Calculated properties

crystal & symmetry & case & theory & remark & result \\
\hline
Sr2In3 & Fdd2 & (100) face, thickness t = 8.5 Å & r2SCAN & - & D(E) averaged from about 0.2 eV below to about 0.2 eV above EF 0.668 states/eV per atom \\
K2MgZrSeS3 & Pm & - & QSGW & - & calculated bandgap 2.60 eV \\
Ta2VRu5 & Pbam & (100) face, thickness t = 5.3 Å & r²SCAN+SOC & - & calculated bandgap 0.00 eV \\
TiRhGe & P63/mmc & (11-20) face, thickness t = 8.6 Å & r²SCAN+D3(BJ) & - & surface energy 2.21 J/m^2 \\
Au2InSn & R3m & - & LDA & doubtful: it includes the strain energy of another functional's geometry & formation energy per atom -0.04 eV per atom \\
Li2PbGeSe4 & I-42m & (100) face, thickness t = 3.4 Å & WC & - & calculated bandgap 1.86 eV \\
Ru2CoAl3 & P-3m1 & (11-20) surface, 10.4 Å film & r2SCAN & doubtful & vacuum work function 4.79 eV \\
SrMg2Sn4 & P-1 & - & r2SCAN & - & lattice parameter along the a axis 6.502 angstrom; unit cell dimension b 6.927 angstrom; unit cell dimension c 9.152 angstrom \\